* SrBi2Ta2O9 (100) covered by TiAl (110): r²SCAN+rVV10 shortest interatomic distance across the interface 1.75 angstrom, interface dipole barrier -1.95 eV
* InGaAs (In content 93.75%)/InAsP (P content 50%) grown on AlP0.25Sb0.75(001): HSE06+SOC barrier height for electrons going from In0.9375Ga0.0625As to InAs0.5P0.5 0.235 eV, barrier height for holes going from In0.9375Ga0.0625As to InAs0.5P0.5 0.244 eV, calculated band gap Eg of In0.9375Ga0.0625As 0.331 eV, calculated band gap Eg of InAs0.5P0.5 0.810 eV
* Pm-3m CsAu(110) on I23 Bi12GeO20(110): r²SCAN+rVV10 work of separation (WoS) 0.880 J/m², shortest interatomic distance across the interface 2.72 angstrom, interface dipole barrier -1.45 eV
* GaAsSb (Sb content 50%)/Al0.4375Ga0.5625As0.5625Sb0.4375 grown on In0.8125Ga0.1875P(001): HSE06+SOC barrier height for electrons going from GaAs0.5Sb0.5 to Al0.4375Ga0.5625As0.5625Sb0.4375 0.304 eV, barrier height for holes going from GaAs0.5Sb0.5 to Al0.4375Ga0.5625As0.5625Sb0.4375 0.254 eV, calculated band gap Eg of GaAs0.5Sb0.5 0.800 eV, calculated band gap Eg of Al0.4375Ga0.5625As0.5625Sb0.4375 1.36 eV
* CaTiO3 (010) covered by LaN (100): r²SCAN+rVV10 work of separation (WoS) 3.37 J/m², shortest interatomic distance across the interface 2.02 angstrom, interface dipole barrier -2.30 eV
* Mo9Ni7P6 (P-1): r2SCAN atomic volume 12.6 Å³ per atom
* Si (100) covered by Sr3P2O8 (0001): r²SCAN+rVV10 shortest interatomic distance across the interface 1.75 angstrom, interface dipole barrier -3.04 eV
* Fm-3m Al(100) on Pnma CoB(210): r²SCAN+rVV10 work of separation (WoS) 3.41 J/m², shortest interatomic distance across the interface 2.20 angstrom, Φ(Al) − Φ(CoB) -1.13 eV